1. OsGa$_2$ [Fddd, #70], neutral osmium-site vacancy (VOs), 36-atom cell: DFT-r2SCAN avg. 1NN radial relaxation around the defect (+ outward, − inward) -0.027 Å, maximum atomic displacement in the host lattice 0.098 Å